Within ωB97M-V//r2SCAN+rVV10, the reaction Hf* + 4 F* + 2 Hacac(g) → Hf vacancy + HfF2(acac)2(g) + 2 HF(g) at a top Hf atom (originally bonded to 6 F) on HfOF$_2$ in the amorphous phase (cell area 1.39 nm²) (remark: r2SCAN+rVV10 missed its lab check on which materials etch; one site of one small amorphous model) is found to have an overall reaction energy per atom removed of 2.30 eV.
Within r2SCAN+rVV10, the reaction Cu* + Cl* + SMe2(g) → Cu vacancy + CuCl(SMe2)(g) at a top Cu atom (originally bonded to 3 Cl) on (110) facet of CuCl (cell area 1.60 nm²) (remark: not checked against measurements; the whole slab distorted, so it may not be the real surface) is found to have an overall reaction energy per atom removed of 0.90 eV.
Within rev-vdW-DF2//r2SCAN+rVV10, the etch reaction BaF2(s) + 2 HNMe2(g) → Ba(NMe2)2(g) + 2 HF(g) of BaF$_2$ (bulk) (space group Fm-3m) (remark: only r2SCAN+rVV10 has a lab check's verdict) is found to have an overall reaction energy per atom removed of 6.99 eV.
The reaction Co* + 2 Cl* + 2 H2(g) → CoH2(g) + 2 HCl(g) at the added Co atom (originally bonded to 4 Cl) on CoCl$_2$(10-14) with one added CoCl$_2$ unit (cell area 1.49 nm²) was studied in r2SCAN+rVV10 (remark: this method missed its lab check on which materials etch), where its overall reaction energy per atom removed equals 4.78 eV.
The reaction Hf* + 4 F* + 4 HCOOH(g) → Hf vacancy + Hf(HCOO)4(g) + 4 HF(g) at a top Hf atom (originally bonded to 6 F; already out on the surface, 6.3 Å from its lattice site) on fluorinated (-111) surface of monoclinic HfO$_2$ with 18.3 F atoms per nm² (restructured surface, 1.31 nm² supercell) was studied in rev-vdW-DF2//r2SCAN+rVV10 (remark: r2SCAN+rVV10 missed its lab check on which materials etch; the last uptake includes an O atom's return to its site; the surface has many rebuilt forms, and lower ones may exist; the surface is metastable, as it has a lower form), where its overall reaction energy per atom removed equals 2.93 eV.
Within rev-vdW-DF2//r2SCAN+rVV10, the reaction Al* + 3 F* + Htfac(g) → Al vacancy + AlF2(tfac)(g) + HF(g) (tfac = trifluoroacetylacetonate) at a top Al atom (originally bonded to 5 F) on α-AlF$_3$(01-12) (CN = 5 site) (cell area 1.92 nm²) (remark: r2SCAN+rVV10 missed its lab check on which materials etch) is found to have an overall reaction energy per atom removed of 3.87 eV.
The reaction Zr* + 4 F* + 2 Htfac(g) → ZrF2(tfac)2(g) + 2 HF(g) (tfac = trifluoroacetylacetonate) at the added Zr atom (originally bonded to 6 F) on β-ZrF$_4$(100) with one additional formula unit of ZrF$_4$ (cell area 1.54 nm²) was studied in RPBE//r2SCAN+rVV10 (remark: r2SCAN+rVV10 missed its lab check on which materials etch), where its overall reaction energy per atom removed equals 0.23 eV.
The etch reaction Ni(s) + 3 CO(g) → Ni(CO)3(g) of bulk Ni (space group Fm-3m) was studied in RPBE//r2SCAN+rVV10 (remark: not checked against measurements), where its overall reaction energy per atom removed equals -1.59 eV.
Within RPBE//r2SCAN+rVV10, the reaction Mg* + 2 F* + 2 CF3COOH(g) → Mg vacancy + Mg(CF3COO)2(g) + 2 HF(g) at a top Mg atom (originally bonded to 5 F) on (110) facet of MgF$_2$ (cell area 1.58 nm²) (remark: r2SCAN+rVV10 missed its lab check on which materials etch) is found to have an overall reaction energy per atom removed of 3.69 eV.
Within ωB97M-V//r2SCAN+rVV10, the etch reaction MgO(s) + 2 HCl(g) + PEt3(g) → MgCl2(PEt3)(g) + H2O(g) of bulk MgO (space group Fm-3m) (remark: only r2SCAN+rVV10 has a lab check's verdict) is found to have an overall reaction energy per atom removed of 0.26 eV.
The reaction Ca* + 2 HCl(g) + NH3(g) → Ca vacancy holding 2 H + CaCl2(NH3)(g) at a top Ca atom (originally bonded to 5 O) on bare CaO(100) (1.37 nm² cell) was studied in rev-vdW-DF2//r2SCAN+rVV10 (remark: not checked against measurements), where its overall reaction energy per atom removed equals -0.79 eV.
Within HSE06-D3(BJ)//r2SCAN+rVV10, the reaction Sn* + 4 F* + en(g) → Sn vacancy + SnF4(en)(g) (en = ethylenediamine) at a top Sn atom (originally bonded to 6 F) on (001) facet of SnF$_4$ (cell area 1.65 nm²) (remark: not checked against measurements) is found to have an overall reaction energy per atom removed of 1.78 eV.
The reaction Ga* + 3 F* + CF3COOH(g) → Ga vacancy + GaF2(CF3COO)(g) + HF(g) at a top Ga atom (originally bonded to 5 F) on GaF3(01-12) at its fivefold site (2.01 nm² cell) was studied in rev-vdW-DF2//r2SCAN+rVV10 (remark: r2SCAN+rVV10 missed its lab check on which materials etch), where its overall reaction energy per atom removed equals 3.47 eV.
The reaction Co* + 2 F* + 2 Al(CH3)3(g) → Co vacancy + Co(CH3)2(g) + 2 AlF(CH3)2(g) at a top Co atom (originally bonded to 5 F) on (110) facet of CoF$_2$ (cell area 1.25 nm²) was studied in HSE06-D3(BJ)//r2SCAN+rVV10 (remark: r2SCAN+rVV10 missed its lab check on which materials etch), where its overall reaction energy per atom removed equals 3.00 eV.
The reaction Zr* + 4 F* + 3 SiH4(g) → ZrH3F(g) + 3 SiH3F(g) at the added Zr atom (originally bonded to 6 F) on β-ZrF$_4$(100) with one additional formula unit of ZrF$_4$ (cell area 1.54 nm²) was studied in RPBE//r2SCAN+rVV10 (remark: r2SCAN+rVV10 missed its lab check on which materials etch), where its overall reaction energy per atom removed equals 3.56 eV.
Within rev-vdW-DF2//r2SCAN+rVV10, the reaction Mg* + 2 Cl* + 2 CH3COOH(g) → Mg vacancy + Mg(CH3COO)2(g) + 2 HCl(g) at a top Mg atom (originally bonded to 5 Cl) on (10-14) facet of MgCl$_2$ (cell area 1.56 nm²) (remark: r2SCAN+rVV10 missed its lab check on which materials etch) is found to have an overall reaction energy per atom removed of 2.58 eV.